{"compound": "RbNaS", "space_group": "P-6m2", "method": "MACE-MPA-0 (machine-learned potential)", "bulk modulus K [GPa]": 20}
{"compound": "MgZn3Se2Te2", "space_group": "P3m1", "system": "-1.2% (0001) biaxial strain", "method": "PBEsol", "cell volume per atom [Å³/atom]": 25.8}
{"compound": "PbMg2SeTe2", "space_group": "Cm", "method": "MS2", "average electron effective mass [m0]": 0.65}
{"compound": "Rb2MgCdAs2", "space_group": "P-4m2", "system": "on the lattice of K2MgCdAs2", "method": "HSE06", "computed lowest direct bandgap [eV]": 1.509}
{"compound": "Ir2Si", "space_group": "I4/mmm", "system": "cell parameters taken from Pt2Si", "method": "PBEsol", "DOS within ~0.2 eV of EF [states/eV per atom]": 0.843, "average vF [10⁵ m/s]": 6.401}
{"compound": "Pb2MgCrO6", "space_group": "I4/m", "method": "PET-MAD-S 1.6 (machine-learned potential)", "remark": "without LO-TO splitting", "highest phonon wavenumber at q = 0 (without LO–TO splitting) [cm⁻¹]": 727}
{"compound": "Cu2HgSiS4", "space_group": "I-42m", "method": "PBEsol+D3", "computed energy band gap [eV]": 0.85}
{"compound": "VCrIr3Co3", "space_group": "P-6m2", "method": "r2SCAN", "remark": "doubtful", "cell volume per atom [Å³/atom]": 12.7}
{"compound": "Ca2CuNi2", "space_group": "Immm", "method": "PET-OMat-S (machine-learned potential)", "remark": "without LO-TO splitting", "highest phonon wavenumber at q = 0 (without LO–TO splitting) [cm⁻¹]": 247}
{"compound": "Ti4Bi2Sb5As", "space_group": "Amm2", "system": "+2.4% equibiaxial strain in (010), other strain components zero", "method": "HSEsol", "computed energy band gap [eV]": 0.00}
{"compound": "Nb2TiSiC4", "space_group": "P3m1", "system": "[1-100]–[0001] shear strain: +1.5%", "method": "PBEsol", "remark": "without LO-TO splitting", "highest phonon wavenumber at q = 0 (without LO–TO splitting) [cm⁻¹]": 704}
{"compound": "MgPb3O4", "space_group": "P-43m", "method": "HSE06", "computed energy band gap [eV]": 0.99}
{"compound": "V2S3", "space_group": "R-3c", "method": "r2SCAN", "DOS within ~0.2 eV of EF [states/eV per atom]": 0.613}
{"compound": "Hf3GeO8", "space_group": "I-42m", "method": "r2SCAN", "highest phonon frequency at q = 0 for the cell used in the calculation [cm⁻¹]": 771.0}
{"compound": "NbCoNiAl", "space_group": "F-43m", "system": "+1% uniaxial strain along [111]", "method": "PBEsol", "remark": "without LO-TO splitting", "highest phonon wavenumber at q = 0 (without LO–TO splitting) [cm⁻¹]": 318}
{"compound": "SnGe4Se4Te", "space_group": "R3m", "system": "+0.75% (0001) biaxial strain", "method": "r2SCAN", "cell volume per atom [Å³/atom]": 25.5}
{"compound": "Cu2CdGeTe2Se2", "space_group": "Fmm2", "method": "rev-vdW-DF2", "DOS within ~0.4 eV of EF [states/eV per atom]": 0.217}
{"compound": "In2AlGaS4", "space_group": "P1", "system": "cell parameters taken from In2AlGaSe4", "method": "PBE0", "computed energy band gap [eV]": 2.59}
{"compound": "CdZnGaAl2", "space_group": "I4mm", "method": "PBEsol", "remark": "without LO-TO splitting", "highest phonon wavenumber at q = 0 (without LO–TO splitting) [cm⁻¹]": 300}
{"compound": "Sc2VZn", "space_group": "P4/mmm", "method": "HSE06", "remark": "not the ground state; doubtful: it includes the strain energy of another functional's geometry", "formation energy from the elements [eV atom⁻¹]": 0.00}
{"compound": "Hg3ZnSTe3", "space_group": "R3m", "method": "LDA", "G_Hill [GPa]": 15.89, "Young's modulus E in the Hill approximation [GPa]": 43.18, "C11 [GPa]": 76.38, "C12 [GPa]": 38.88, "C13 [GPa]": 35.63, "C33 [GPa]": 86.74}
{"compound": "Zn4SeSPo2", "space_group": "I-4", "system": "+3% uniaxial strain along [110]", "method": "HSE06", "lattice parameter a [angstrom]": 6.050, "c [angstrom]": 11.62, "ρ_calc [g/cm^3]": 6.176, "avg. NN distance rNN [angstrom]": 2.487, "shortest Zn–neighbor distance in the first coordination shell [angstrom]": 2.385, "maximum distance from Zn to its first-shell neighbors [angstrom]": 2.771}
{"compound": "Cs4GaBr5", "space_group": "I4", "method": "r2SCAN", "formation energy from the elements [eV atom⁻¹]": -1.80}
{"compound": "ordered Ta0.5Nb1.5Ni", "space_group": "Fmm2", "system": "cell parameters taken from TaW3Ni2", "method": "BEEF-vdW", "DOS within ~0.2 eV of EF [states/eV per atom]": 1.129}
{"compound": "AuGeP2", "space_group": "I-42d", "method": "HSE06", "DOS within ~0.2 eV of EF [states/eV per atom]": 0.413}
{"compound": "KBi2NbO6", "space_group": "C2/m", "method": "PBEsol", "formation energy from the elements [eV atom⁻¹]": -1.89}
{"compound": "SnPtGe", "space_group": "F-43m", "method": "AM05", "cell volume per atom [Å³/atom]": 20.2}
{"compound": "Sr2Mg2HfScPt4", "space_group": "C222", "method": "r²SCAN+rVV10", "remark": "doubtful: it includes the strain energy of another functional's geometry", "formation energy from the elements [eV atom⁻¹]": -0.93}
{"compound": "MgCdHg2S4", "space_group": "Cm", "method": "r2SCAN", "formation energy from the elements [eV atom⁻¹]": -0.73}
{"compound": "Ca3Nb2O8", "space_group": "R-3m", "method": "HSE06", "formation energy from the elements [eV atom⁻¹]": -2.94}
{"compound": "B19 TiPt", "space_group": "Pmma", "system": "+3.38% shear strain between [100] and [010]", "method": "BEEF-vdW", "DOS within ~0.2 eV of EF [states/eV per atom]": 1.098, "average vF [10⁵ m/s]": 3.176, "total energy per atom referenced to zero strain [meV atom⁻¹]": 3.650, "shear component of the stress tensor [GPa]": 2.141}
{"compound": "Y2ScInN4", "space_group": "Cmmm", "system": "-3% uniaxial strain along [010], other dimensions held", "method": "RS-DDH", "computed lowest direct bandgap [eV]": 1.512}